DFT results

HSE06 gives an N dangling bond (backed by two Si) with added H near the interface of nitrided SiO2 on Si(001) (2.0 Å from interface 2 on the amorphous SiO2 side) (remark: one site in one model; shallow levels aren't counted; a lower structure may be missing) a stable charge across the gap of Si of 0.00 e.